Computed values

* TiCrGaC in P-3m1: r2SCAN resistivity times mean free path along worst axis 767 ×10⁻¹⁶ Ω m²
* W3Ta in Immm: r2SCAN resistivity times mean free path along worst axis 11.8 ×10⁻¹⁶ Ω m²